DFT results

r²SCAN+rVV10 gives KLaPt4 in R-3m a volumetric mass density of 13.51 g/cc, a formation energy ΔEcp relative to the most competing phases of 17 meV per atom, an atomization energy per atom of 5.72 eV per atom and an electronic DOS g(EF) of 0.53 per eV per atom.

PBEsol predicts that Si: the Si(001) surface with 1 Ge and 3 H added, structure a29d19 has a relative energy (starting structure = 0) of 1.21 eV.

PBE with harmonic transition-state theory and trapping predicts that hydrogen at 130 °C in palladium with 1000 vacancies per million lattice sites has a log₁₀ of the gas permeability in mol/(m·s·Pa^(1/2)) of -7.884.

HSE06 predicts that Li10MgCd2H16 in R-3m has a calculated band-gap energy of 4.23 eV.

LDA predicts that ThCr4Al8 in I4/mmm has an enthalpy of formation of -0.18 eV per atom.

PBEsol predicts that MgO: MgO with 2 B, 1 C and 1 O added, and 2 Mg removed, in charge state +1, structure 2100f3 has a relative energy (starting structure = 0) of -3.69 eV.

effective-mass theory with HSE06 parameters and dopant level gives GaP:Be (N_Be = 6×10¹⁵ cm⁻³, ε = +0.6%) (remark: the next with an even envelope) an energy difference between the ground state and the next level of 33.5 meV.

r2SCAN predicts that sodalite-type Ca4Al6O12S in I-43m has a magnetization M of 0.00 μB per atom.